PBE run on Sn4NiCo3 (R3) finished: atomic volume = 16.0 Å³ per atom
PBEsol run on tetragonal perovskite NbKO3 finished: calculated electronic band gap = 1.54 eV
LDA (VWN) run on NbLiNaS2 (P3m1) finished: calculated electronic band gap = 0.00 eV
PBEsol run on ZrTi3Ge4Si4 (C2) finished: electronic DOS in a window of about ±0.4 eV centered on the Fermi energy = 0.360 states/eV per atom